First-principles data

Task: estimate the r2SCAN+rVV10 result for Ga2PSb (R3m) (+1.2% biaxial strain in the (0001) plane).
Answer: volume per atom 24.6 A^3/atom

Task: estimate the HSE result for Zr3Sn (Pm-3m).
Answer: density of states within about 0.2 eV of the Fermi energy 0.904 states/eV per atom and avg. Fermi velocity v_F 2.955 10⁵ m/s

Q: What does rVV10 give for SnTeHBr (R3m)?
A: The E_form is -0.07 eV/atom.

Task: estimate the PET-OMat-S (machine-learned potential) result for tetragonal lanthanum osmium aluminum boride (LaOs2Al2B) (P4/mmm).
Answer: G_VRH 97.86 GPa, VRH Young's modulus 239.3 GPa, elastic stiffness c11 363.2 GPa, elastic stiffness c12 76.38 GPa, elastic stiffness c13 52.05 GPa and elastic stiffness c33 239.1 GPa

Task: estimate the vdW-DF2 result for Ga2Al2N3P (P3m1).
Answer: volume per atom 13.8 A^3/atom

Task: estimate the GGA-PBEsol result for orthorhombic Al6As5Sb (Pmm2) (remark: without LO-TO splitting).
Answer: ω_max(Γ) 375 1/cm

Q: What does r²SCAN give for orthorhombic intermetallic WRh (Pmma)?
A: The dimensionless electron–phonon coupling λ_el-ph is 0.601 and the electron mean free path at 300 K is 6.115 nm.

Q: What does r²SCAN give for tetragonal BeMgSnSiP4 (I-4) (remark: without LO-TO splitting)?
A: The ω_max(Γ) is 510 1/cm.

Q: What does optB88-vdW give for tetragonal NbSiBi (P4/nmm)?
A: The lowest Γ-point phonon frequency excluding acoustic modes (imaginary reported as negative) is 73.73 1/cm.

Q: What does r²SCAN give for tetragonal AgIn3As2Se2 (P-4m2) (remark: without LO-TO splitting)?
A: The ω_max(Γ) is 224 1/cm.

Task: estimate the GGA-PBEsol result for AuFeI4 (I-4) (on the lattice of AgFeI4).
Answer: density of states within about 0.2 eV of the Fermi energy 0.337 states/eV per atom, spin polarization near E_F -10.76 % and largest on-site spin moment 3.477 μ_B

Q: What does GGA-PBEsol give for orthorhombic Sr2PdPtAg2Ge4 (C222)?
A: The E_form is -0.55 eV/atom.

Task: estimate the GGA-PBEsol result for orthorhombic scandium gallium aluminum nitride (ScGaAlN3) (Imm2) (-0.75% uniaxial strain along [010]).
Answer: lattice parameter along the a axis 3.007 Å, lattice parameter b 4.309 Å, c 8.973 Å, density 5.247 g/cm3, average nearest-neighbor distance 2.069 Å and shortest N–neighbor distance in the first coordination shell 2.037 Å

Task: estimate the MS2 result for orthorhombic platinum bismuth telluride (PtBiTe) (Pmn21).
Answer: density of states within about 0.2 eV of the Fermi energy 0.522 states/eV per atom

Task: estimate the r²SCAN result for orthorhombic intermetallic La2Rh4Zn5In (Cmmm).
Answer: mean interatomic distance between indium and its 8 nearest neighbouring atoms 2.730 Å

Q: What does r²SCAN give for BaPb3O4 (I4mm) (+0.75% uniaxial strain along [100])?
A: The volume per atom is 21.3 A^3/atom.